Computed values

Ni10Ag2ZnSb3 (Pmm2), far pair by BEEF-vdW -> density of states within about 0.4 eV of the Fermi level 0.721 states/eV per atom
ScZnVO₄ (Imma), nitrogen atom occupying an oxygen lattice site (N_O) (next to 2 Sc, 1 V and 1 Zn), substitution level 1/16 by BEEF-vdW (remark: doubtful: the cells may differ in a second way, such as a distortion that only some of them made, so their differences needn't come from the stated change) -> density of states within about 0.4 eV of the Fermi level 0.281 states/eV per atom
Cs₄PtO₄ (C2/m), (0 1 0) face, 13.2 Å thick film by DFT (LDA) (remark: doubtful: it includes the strain energy of another functional's geometry) -> surface energy 0.58 J/m²
Sr2Zn5Sn3 (Cmm2), Ba substituting for Sr (next to 4 Sn and 12 Zn), 1 in 6 by BEEF-vdW -> density of states within about 0.4 eV of the Fermi level 0.298 states/eV per atom
La3ScO (Pm-3m) by DFT-HSE06 -> density of states within about 0.4 eV of the Fermi level 0.755 states/eV per atom
Ba₄Mn₃NiAs₄N₂ (P1) by DFT-r2SCAN (remark: doubtful) -> formation energy -0.94 eV per atom
Pt₄S₃Se₅, 2D form by GFN1-xTB (tight binding) -> computed widest gap near the Fermi level 1.102 eV, computed gap between filled and empty levels 1.102 eV
Pd₂Au₂AgCu₂ (C2/m) by EAM (force field) -> lowest optical phonon at the zone centre (negative if imaginary) 69.74 cm⁻¹
Cd₂Zn₂S₃Se (R3m) by mBEEF (remark: doubtful: it includes the strain energy of another functional's geometry) -> formation energy -0.76 eV per atom
Ag₂HgSnS₂Se₂ (P1) by DFT-HSE06 -> computed band gap 0.50 eV
In₂AlNAs₂ (P3m1), (112̄0) face, 5.9 Å thick film by DFT-PBEsol -> surface energy 0.63 J/m²
Cs₂PoAt₆ (Fm3̄m), (1 1 1) face, 20.7 Å thick film by optB88-vdW (remark: doubtful: it includes the strain energy of another functional's geometry) -> surface energy 0.15 J/m²